First-principles data

Q: What does DFT (PBEsol) give for Ti solute at the Σ19 (116)/[1-10] symmetrical tilt grain boundary of bcc Mo (1 solute atom per 0.61 nm²) (remark: the same calculation in r2SCAN missed its lab check)?
A: The segregation energy from a substitutional site in bulk Mo (negative if bound) (most stable site) is -0.09 eV.